Os/Re/Rh(111) at 190 °C and 10000 Pa
functional: our DFT code (PBE)
lowest exchange energy with the second layer: 0.40 eV
barrier of O + H: 1.69 eV
barrier of OH + H: 0.73 eV
log10 of the cleaning time in seconds: 4.40

Pt/Ir(111) under +1% strain at 150 °C and 10000 Pa
functional: our DFT code (PBE)
lowest exchange energy with the second layer: 0.49 eV
barrier of O + H: 0.87 eV
barrier of OH + H: 0.26 eV
log10 of the cleaning time in seconds: -2.41

Rh overlayer on Ru(0001)
functional: RPBE
lowest exchange energy with the second layer: 0.43 eV
height of OH above the scaling line: -0.07 eV

Cu3Pd/Ir(111) system under conditions of 150 °C and 100 Pa
functional: our DFT code (PBE)
lowest exchange energy with the second layer: 0.83 eV
barrier of O + H: 0.89 eV
log10 of the cleaning time in seconds: -2.48

Pt3Sn/Ru/Pt(111) (ε = −1%, T = 150 °C)
functional: our DFT code (PBE)
lowest exchange energy with the second layer: 0.55 eV
CO adsorption energy: -1.11 eV
C-O stretch of atop CO: 2056 cm⁻¹

Au3Ag/Au(111), 400 °C, 10000 Pa
functional: our DFT code (PBE)
lowest exchange energy with the second layer: -0.19 eV
barrier of O + H: 0.77 eV
barrier of OH + H: 0.39 eV
log10 of the cleaning time in seconds: -0.12

Os3Ag/Os(0001) system under conditions of 400 °C and 100 Pa
functional: VASP (RPBE)
lowest exchange energy with the second layer: 2.02 eV
barrier of O + H: 1.58 eV
barrier of OH + H: 1.17 eV
log10 of the cleaning time in seconds: 3.29

Pd3Au overlayer on Pd(111)
functional: VASP (RPBE)
lowest exchange energy with the second layer: 0.37 eV
height of OH above the scaling line: 0.20 eV
overpotential of oxygen reduction: 0.706 V
overpotential of hydrogen evolution: 0.27 V

Pt/Ru(0001) under −1% strain at 400 °C and 10000 Pa
functional: VASP (RPBE)
lowest exchange energy with the second layer: 0.53 eV
barrier of O + H: 0.96 eV
barrier of OH + H: 0.57 eV
log10 of the cleaning time in seconds: -3.87

+2% strained Ir3Re/Os(0001) surface at 10000 Pa and 25 °C
functional: VASP (RPBE)
lowest exchange energy with the second layer: -0.38 eV
barrier of O + H: 1.25 eV
barrier of OH + H: 1.13 eV
log10 of the cleaning time in seconds: 7.28

Pt3Au/Re(0001) at −0.5% strain, 180 °C
functional: VASP (RPBE)
lowest exchange energy with the second layer: 0.73 eV
M-CO stretch of atop CO: 434 cm⁻¹
C-O stretch of atop CO: 2062 cm⁻¹

Pd(111)-supported Pt3Au with an intermediate iridium layer
functional: RPBE
lowest exchange energy with the second layer: 0.48 eV
dissolution potential: 1.35 V

Os(0001) at +2% strain, 400 °C, 100 Pa
functional: RPBE
lowest exchange energy with the second layer: 0.00 eV
barrier of O + H: 1.67 eV
barrier of OH + H: 0.86 eV

Pt3Sn/Rh(111) at +1.5% strain, 250 °C
functional: our DFT code (PBE)
lowest exchange energy with the second layer: 0.25 eV
M-CO stretch of atop CO: 479 cm⁻¹
desorption temperature: 314 K
CO coverage: 0.019 ML

Pt/Pd(111) under −2% strain
functional: RPBE
lowest exchange energy with the second layer: 0.00 eV
height of OH above the scaling line: 0.25 eV

−0.5% strained Pd3Ag/Re(0001) surface at 180 °C
functional: our DFT code (PBE)
lowest exchange energy with the second layer: 1.53 eV
CO adsorption energy: -1.28 eV
M-CO stretch of atop CO: 410 cm⁻¹
C-O stretch of atop CO: 2036 cm⁻¹

+2% strained Ir(111) at 100 Pa and 300 °C
functional: RPBE
lowest exchange energy with the second layer: 0.00 eV
barrier of O + H: 1.19 eV
barrier of OH + H: 0.42 eV

Pt3Sn/Pd/Ir(111) surface (T = 150 °C)
functional: our DFT code (PBE)
lowest exchange energy with the second layer: -0.10 eV
M-CO stretch of atop CO: 478 cm⁻¹
C-O stretch of atop CO: 2066 cm⁻¹

Pt3Sn/Ir/Re(0001) (ε = +2%, T = 250 °C)
functional: VASP (RPBE)
lowest exchange energy with the second layer: 0.97 eV
CO adsorption energy: -0.842 eV
C-O stretch of atop CO: 2067 cm⁻¹

Os/Ru(0001) under −2% strain at 50 °C and 5 Pa
functional: VASP (RPBE)
lowest exchange energy with the second layer: -0.16 eV
barrier of O + H: 1.48 eV
barrier of OH + H: 0.86 eV
log10 of the cleaning time in seconds: 11.1

−1% strained Ru3Au/Ru(0001) surface at 100 Pa and 150 °C
functional: our DFT code (PBE)
lowest exchange energy with the second layer: 2.07 eV
barrier of O + H: 1.57 eV
barrier of OH + H: 1.19 eV
log10 of the cleaning time in seconds: 5.30